GGA-PBEsol predicts that Ge6S2Se3Te (P2/m) has a volume of 21.3 Å³/atom.
PET-OMAD-S (machine-learned potential) predicts that Sc4Nb4Sn3Ge (I4mm) has a volume of 20.4 Å³/atom.
PET-OMAD-S (machine-learned potential) predicts that Au2SbSe (Cm) has a volume of 21.4 Å³/atom.
GGA-PBEsol gives CsLaCdTe3 (Cmcm) a mean electronic relative permittivity of 6.606 and a long-wavelength refractive index (mean over directions) of 2.570.
PET-OMat-S (machine-learned potential) predicts that HfTiMnPt (P4mm) has a bulk modulus of 170 GPa.
r²SCAN predicts that TaNbAs4 (Cm) (+3% uniaxial strain along [001], other dimensions held) has a mean distance to the nearest neighbour of 2.621 Å, a shortest distance from Ta to its first shell of neighbours of 2.681 Å and a longest distance from Ta to its first shell of neighbours of 3.419 Å.
Stillinger-Weber (force field) gives ordered Hg0.5Zn0.5Te (I-42d) (pressurized to 3 GPa) (remark: without LO-TO splitting) a highest zone-center phonon frequency of 278 cm-1.
r²SCAN gives Ti2NbAlC2 (P3m1) a formation energy of -0.86 eV/atom.
r2SCAN+D3(BJ)-ATM predicts that C2ClNO (P-1) (pressurized to 1.5 GPa) has a volume of 15.3 Å³/atom.
GGA-PBEsol gives VCr3B8 (P6/mmm) a bulk modulus of 273 GPa.
r²SCAN predicts that NaAgSe (F-43m) has a hole mass (harmonic mean over directions) of 0.226 m_e.
GGA-PBEsol gives CaAg3Ga2 (Cmmm) a density of states within about 0.4 eV of the Fermi level of 0.358 states/eV per atom.